formula	symmetry	case	functional	remark	result
orthorhombic Ag2S	No. 63	Pt_{Ag} center (6-fold site), 1 in 16	PBEsol	-	cell length a 4.497 Å; b-axis length 7.403 Å; c-axis length 7.189 Å; mean dopant-site bond length (CN = 2) 2.274 Å; per-atom volume change ΔV/V0 2.512 %
trigonal CsRbCdHgSb2	No. 156	Ga_{Hg} center, 1 in 4	HSE06	doubtful: a missing or small moment may come from starting with too little spin, or none	net μ_spin per cell 0.000 μ_B; maximum local spin moment 0.000 μ_B
hexagonal Co2Al5	No. 194	-	LDA	-	N(E) within ~0.4 eV of EF 0.284 states/eV per atom
trigonal SrPbZn2O2S2	No. 156	two-dimensional (2D) nanosheet, 1 layer	TASK	-	calculated band gap Eg 1.67 eV
hexagonal ScIrGa(10-10)	No. 189	12.1 Å film	TASK	-	work function φ 2.94 eV
tetragonal Ni3Fe(110)	No. 123	5.2 Å film	r2SCAN	-	work function φ 4.78 eV
orthorhombic HfW2TiO8(001)	No. 71	3.4 Å film	BEEF-vdW	-	work function φ 4.94 eV
Ir3Zn	Imm2	-	PET-OMat-S (machine-learned potential)	without LO-TO splitting	highest phonon wavenumber at q = 0 (without LO–TO splitting) 218 cm⁻¹